1. intermetallic Ba2SrAu6 (P-31m), neutral point defect Sr(Ba), 27-atom cell: r²SCAN (remark: doubtful: the average over energy may be far from the value at the Fermi level itself, and can even change the other way) density of electronic states g(E) within roughly 0.4 eV on either side of the Fermi level 0.320 states/eV per atom
2. In7As2Sb5 (C2/m): LDA density of electronic states g(E) within roughly 0.4 eV on either side of the Fermi level 0.568 states/eV per atom
3. intermetallic AgPd3Au2Sn8 (Pm): HSE06 density of electronic states g(E) within roughly 0.4 eV on either side of the Fermi level 0.315 states/eV per atom
4. V2Te (vanadium telluride) (P4/nmm), point defect S(Te), 1 in 8: rVV10 density of electronic states g(E) within roughly 0.4 eV on either side of the Fermi level 0.871 states/eV per atom
5. intermetallic Mg6PtGa2 (P31m): HSE12 density of electronic states g(E) within roughly 0.4 eV on either side of the Fermi level 0.279 states/eV per atom
6. CoPt3Ni2Si6 (cobalt platinum nickel silicide) (P4mm), point defect Li(Ni) (site 1 of 2), 1 in 8: HSE06 density of electronic states g(E) within roughly 0.4 eV on either side of the Fermi level 0.155 states/eV per atom
7. intermetallic AgCu5Zn4 (P4/mmm): r²SCAN (remark: doubtful) density of electronic states g(E) within roughly 0.4 eV on either side of the Fermi level 0.227 states/eV per atom
8. InGeGaTe3 (P3m1), neutral point defect Vac(Te) (next to 3 Ga and 3 Ge), 24-atom cell: GGA-PBEsol density of electronic states g(E) within roughly 0.4 eV on either side of the Fermi level 0.401 states/eV per atom
9. CuAu I: BEEF-vdW density of electronic states g(E) within roughly 0.4 eV on either side of the Fermi level 0.288 states/eV per atom
10. RhPt3Al4 (R3), Ir substituting for Pt, 1 in 12: HSE06 density of electronic states g(E) within roughly 0.4 eV on either side of the Fermi level 0.370 states/eV per atom
11. intermetallic MgTi5Ni6 (C2/m), neutral point defect Mg(Ti) (site 3 of 3), 24-atom cell: LDA density of electronic states g(E) within roughly 0.4 eV on either side of the Fermi level 0.932 states/eV per atom
12. Rh2Ga5 (P-1), neutral Ga-on-Rh antisite, 28-atom cell: HSE06 density of electronic states g(E) within roughly 0.4 eV on either side of the Fermi level 0.224 states/eV per atom
13. Cu3Sn (P63/mmc), Ga substituting for Cu, 1 in 18: GGA-PBEsol density of electronic states g(E) within roughly 0.4 eV on either side of the Fermi level 0.247 states/eV per atom
14. Pt2Ge (Pnma): r²SCAN density of electronic states g(E) within roughly 0.4 eV on either side of the Fermi level 0.229 states/eV per atom
15. gamma′-trinickel aluminide (Pm-3m), point defect Nb(Ni), 1 in 24: r²SCAN density of electronic states g(E) within roughly 0.4 eV on either side of the Fermi level 0.705 states/eV per atom, near-EF spin polarization -20.01 %, maximum atom-resolved spin moment 0.355 μB
16. NbVTaTiO8 (Pmm2): optB88-vdW density of electronic states g(E) within roughly 0.4 eV on either side of the Fermi level 0.386 states/eV per atom, near-EF spin polarization 27.70 %, maximum atom-resolved spin moment 1.658 μB